DFT results

lanthanum cobalt platinum nitride (La2CoPtN) (P4/mmm) | r²SCAN with spin–orbit coupling | magnetic anisotropy constant K 0.35 MJ/m³ | magnetocrystalline anisotropy energy 0.22 meV per magnetic atom
Zr4Co3Rh (R-3m) | r²SCAN with spin–orbit coupling | magnetic anisotropy constant K 0.0055 MJ/m³ | magnetocrystalline anisotropy energy 0.0016 meV per magnetic atom
intermetallic YFe4Zn8 (I4/mmm) | r²SCAN with spin–orbit coupling | magnetic anisotropy constant K -0.58 MJ/m³ | magnetocrystalline anisotropy energy -0.17 meV per magnetic atom
intermetallic Co3Pt5 (P4/mmm) | r²SCAN with spin–orbit coupling | magnetic anisotropy constant K -0.50 MJ/m³ | magnetocrystalline anisotropy energy -0.11 meV per magnetic atom
Li2EuSiS4 (I-42m) | r²SCAN with spin–orbit coupling | magnetic anisotropy constant K -0.54 MJ/m³ | magnetocrystalline anisotropy energy -0.54 meV per magnetic atom
titanium manganese silicide (Ti2Mn3Si) (P6_3/mmc) | r²SCAN with spin–orbit coupling | magnetic anisotropy constant K 0.042 MJ/m³ | magnetocrystalline anisotropy energy 0.0070 meV per magnetic atom
lanthanum iron boride (LaFe2B6) (Immm) | r²SCAN with spin–orbit coupling | magnetic anisotropy constant K 0.33 MJ/m³ | magnetocrystalline anisotropy energy 0.086 meV per magnetic atom
Co2MnGe (P4/mmm) | r²SCAN with spin–orbit coupling | magnetic anisotropy constant K 0.017 MJ/m³ | magnetocrystalline anisotropy energy 0.0017 meV per magnetic atom | anisotropy field 0.035 T | dimensionless magnetic hardness (κ) 0.12 | theoretical (BH)_max 34 kJ/m³
intermetallic HfFePt2 (P4/mmm) | r²SCAN with spin–orbit coupling | magnetic anisotropy constant K 1.03 MJ/m³ | magnetocrystalline anisotropy energy 0.40 meV per magnetic atom | anisotropy field 6.5 T | dimensionless magnetic hardness (κ) 2.88 | theoretical (BH)_max 31 kJ/m³
NbV5Mn6 (Cmmm) | r²SCAN with spin–orbit coupling | magnetic anisotropy constant K 0.044 MJ/m³ | magnetocrystalline anisotropy energy 0.0041 meV per magnetic atom
intermetallic Hf5Mn4Ir (P4/mmm) | r²SCAN with spin–orbit coupling | magnetic anisotropy constant K -0.043 MJ/m³ | magnetocrystalline anisotropy energy -0.022 meV per magnetic atom
intermetallic Ta2Co3Ir3 (Pmmm) | r²SCAN with spin–orbit coupling | magnetic anisotropy constant K 1.12 MJ/m³ | magnetocrystalline anisotropy energy 0.25 meV per magnetic atom
silver niobium vanadium sulfide (Ag2NbVS4) (P-6m2) | r²SCAN with spin–orbit coupling | magnetic anisotropy constant K 0.014 MJ/m³ | magnetocrystalline anisotropy energy 0.013 meV per magnetic atom
intermetallic Mg2Co3Sn (R-3m) | r²SCAN with spin–orbit coupling | magnetic anisotropy constant K -0.066 MJ/m³ | magnetocrystalline anisotropy energy -0.013 meV per magnetic atom
bismuth aluminum iridium oxide (BiAlIrO6) (P-31c) | r²SCAN with spin–orbit coupling | magnetic anisotropy constant K 15.2 MJ/m³ | magnetocrystalline anisotropy energy 10 meV per magnetic atom
lithium manganese rhodium oxide (Li3MnRhO6) (C2) | r²SCAN with spin–orbit coupling | magnetic anisotropy constant K 2.90 MJ/m³ | magnetocrystalline anisotropy energy 0.95 meV per magnetic atom
ScCoCuSi2 (I-4m2) | r²SCAN with spin–orbit coupling | magnetic anisotropy constant K 0.24 MJ/m³ | magnetocrystalline anisotropy energy 0.11 meV per magnetic atom | anisotropy field 2.7 T | dimensionless magnetic hardness (κ) 2.40 | theoretical (BH)_max 11 kJ/m³
Ag2EuS4Si (I222) | r²SCAN with spin–orbit coupling | magnetic anisotropy constant K 0.36 MJ/m³ | magnetocrystalline anisotropy energy 0.39 meV per magnetic atom
sodium vanadium selenide (Na4VSe4) (P4_2/nmc) | r²SCAN with spin–orbit coupling | magnetic anisotropy constant K 0.035 MJ/m³ | magnetocrystalline anisotropy energy 0.049 meV per magnetic atom
intermetallic Co2Rh (Cm) | r²SCAN with spin–orbit coupling | magnetic anisotropy constant K 0.59 MJ/m³
intermetallic CrIrPd2 (P4/mmm) | r²SCAN with spin–orbit coupling | magnetic anisotropy constant K -5.78 MJ/m³ | magnetocrystalline anisotropy energy -2.1 meV per magnetic atom
Mn2Ni5Pt (Pbam) | r²SCAN with spin–orbit coupling | magnetic anisotropy constant K 0.54 MJ/m³ | magnetocrystalline anisotropy energy 0.045 meV per magnetic atom | anisotropy field 0.99 T | dimensionless magnetic hardness (κ) 0.60 | theoretical (BH)_max 367 kJ/m³
Mn3Ni12Ag (P4/mmm) | r²SCAN with spin–orbit coupling | magnetic anisotropy constant K -0.056 MJ/m³ | magnetocrystalline anisotropy energy -0.0043 meV per magnetic atom
B35 FeGe | r²SCAN with spin–orbit coupling | magnetic anisotropy constant K -0.72 MJ/m³ | magnetocrystalline anisotropy energy -0.13 meV per magnetic atom